DFT results

According to EAM (force field), orthorhombic Mo<sub>5</sub>Ta [Cmmm, #65] (remark: without LO-TO splitting) has a highest optical phonon frequency at Γ of 273 1/cm.

At the r²SCAN level, monoclinic Al<sub>3</sub>GaSb<sub>4</sub> [Cm, #8] (remark: without LO-TO splitting) shows a highest optical phonon frequency at Γ of 335 1/cm.

According to r²SCAN, rhombohedral sodium aluminum bismuth oxide NaAl<sub>2</sub>BiO<sub>6</sub> [#146] (remark: without LO-TO splitting) has a highest optical phonon frequency at Γ of 741 1/cm.

According to r²SCAN, Ca₄PBiBr₂ [#10] (remark: without LO-TO splitting) has a highest optical phonon frequency at Γ of 256 1/cm.